Computed values

hydroxylated β-Ga2O3(010), with 5.8 terminal OH and 5.8 bridging OH per nm², etch step *Ga + *OH + HF(g) + H2O(g) → *Ga-F + H2O(g) + H2O(g) (HF turning OH into H2O, with H2O as the proton's relay), 1.37 nm² cell
functional: r2SCAN+rVV10
remark: the saddle covers only a later part of the step; charges from the smooth valence density
Bader charge of the reacting F atom at the transition state: -0.79 e